Crystal & Space group & Case & experiment & Method & Result \\
\hline
BaFeAlSe₄ & P1̄ & - & - & r2SCAN+rVV10 & mass per unit volume 4.66 g/cm³; decomposition energy (negative if stable) 57 meV/atom; E_coh per atom 4.31 eV per atom \\
PdBe₂ & I4/mmm & without spin polarization & - & r2SCAN meta-GGA & mass per unit volume 6.70 g/cm³; E_coh per atom 4.25 eV per atom; DOS at E_F 0.31 per eV per atom \\
Mn₃Al₂Si₄ & C222 & without spin polarization & - & r2SCAN meta-GGA & mass per unit volume 5.21 g/cm³; E_coh per atom 4.12 eV per atom; DOS at E_F 0.92 per eV per atom \\
O3-NaTiO₂ & - & - & - & r2SCAN+rVV10 & mass per unit volume 4.06 g/cm³; decomposition energy (negative if stable) -4 meV/atom; E_coh per atom 5.69 eV per atom; DOS at E_F 0.28 per eV per atom \\
TlAs₄O₆F & P1 & - & - & rev-vdW-DF2 & mass per unit volume 4.63 g/cm³; decomposition energy (negative if stable) 50 meV/atom \\
CuCl & P42/m & - & CuCl (F-43m): density 4139 kg/m³, cohesive energy 143 kcal/mol & r2SCAN+rVV10 & mass per unit volume 4.28 g/cm³; E_coh per atom 3.26 eV per atom \\
BaBi2SnS5 & Cmcm & - & - & r2SCAN meta-GGA & mass per unit volume 5.73 g/cm³; decomposition energy (negative if stable) 51 meV/atom; E_coh per atom 3.62 eV per atom \\
tetragonal sodium thioantimonate & P4̄2₁c & - & - & GGA-PBE & mass per unit volume 2.74 g/cm³; decomposition energy (negative if stable) 4 meV/atom; E_coh per atom 3.05 eV per atom \\